First-principles data

SevenNet-l3i5+D3(BJ) (machine-learned potential) run on BaSrHf2O6 (Pmm2, No. 25), biaxial ε∥ = +3%, (100) plane finished: energy relative to the unstrained cell = 26.95 meV/atom, mean in-plane stress, positive in tension = 8.955 GPa
RPBE run on Hf4S7Se (R3m, No. 160) finished: electron effective mass = 0.28 m_e